Computed values

Task: estimate the r²SCAN result for the (001) surface plane of KTb$_2$CuS$_4$ (space group Cmcm) (KCuS-terminated, with S beneath, from the bulk band edges) (remark: 4f levels left out).
Answer: ionisation energy 4.39 eV

Q: What does r²SCAN give for the (011) surface plane of Y$_2$IrO$_6$ (space group P2$_1$/c) (O-terminated, with Y, O and O beneath, from the bulk band edges)?
A: The ionisation energy is 5.30 eV.

Q: What does HSE06 give for the (100) surface of TeSe5 (space group C2) (ending in 2 Se over TeSe, from the bulk band edges)?
A: The ionisation energy is 5.42 eV.

Task: estimate the r²SCAN result for the (001) surface plane of LaGeS$_3$ (space group P2$_1$/c) (S-terminated, with GeS beneath, from the bulk band edges).
Answer: ionisation energy 6.08 eV

Q: What does HSE06 give for the (100) surface plane of delta-Y$_2$Si$_2$O$_7$ (space group Pnma) (terminated by 2 O, with Si beneath, from the bulk band edges)?
A: The ionisation energy is 9.15 eV.

Q: What does r2SCAN+rVV10 give for the (001) surface plane of CuInGeSe$_4$ (space group I$\bar{4}$) (terminated by 2 Se, with CuIn beneath, from the bulk band edges)?
A: The ionisation energy is 5.49 eV.

Q: What does HSE06 give for the (10$\bar{1}$1) surface plane of hexagonal antiperovskite Ba$_3$SbN (space group P6$_3$/mmc) (terminated by a half layer of N, with 2 Ba beneath, from the bulk band edges)?
A: The ionisation energy is 2.53 eV.

Task: estimate the r²SCAN result for the (10$\bar{1}$2) surface plane of Sc$_2$O$_2$S (space group P6$_3$/mmc) (Sc-terminated, with O beneath, from the bulk band edges).
Answer: ionisation energy 4.23 eV